We ran r2SCAN meta-GGA on the AlGaSb2(001)–TaB interface and found that its interfacial energy γ is 2.14 J/m².
We ran r2SCAN meta-GGA on the Ge(111)–Ti2N interface and found that its interfacial energy γ is 0.44 J/m².